{"formula": "Cs2RbBr3", "sg": "P4/mmm", "xc": "r2SCAN+rVV10", "volume [Å³ per atom]": 37.1}